{"formula": "wurtzite BeO", "sg": "P63mc", "case": "interstitial Cu", "xc": "DD-RSH-CAM", "remark": "this charge state isn't settled", "closest copper–oxygen distance, charge state -3 [Å]": 1.79, "closest copper–oxygen distance, charge state -4 [Å]": 1.91, "closest copper–beryllium distance, charge state -5 [Å]": 1.92}
{"formula": "dysprosium sesquioxide", "sg": "Ia-3, no. 206", "case": "interstitial copper atom", "xc": "DD-RSH-CAM", "closest copper–oxygen distance, charge state +3 [Å]": 2.02, "closest copper–oxygen distance, charge state +2 [Å]": 2.00, "closest copper–oxygen distance, charge state +1 [Å]": 1.93, "closest copper–oxygen distance, charge state -1 [Å]": 2.10}
{"formula": "tetragonal zirconium(IV) oxide", "case": "substitutional copper on the zirconium site", "xc": "DD-RSH-CAM", "remark": "this charge state isn't settled", "closest copper–oxygen distance, charge state +7 [Å]": 1.79, "off-center displacement of Cu (charge state +7) [Å]": 1.03, "closest copper–oxygen distance, charge state +6 [Å]": 1.81, "off-center displacement of Cu (charge state +6) [Å]": 0.89, "closest copper–oxygen distance, charge state -2 [Å]": 1.97, "off-center displacement of Cu (charge state -2) [Å]": 0.27}
{"formula": "alpha-quartz germanium(IV) oxide", "case": "interstitial copper atom", "xc": "DFT-r2SCAN", "remark": "this charge state isn't settled", "closest copper–oxygen distance, charge state 0 [Å]": 1.84}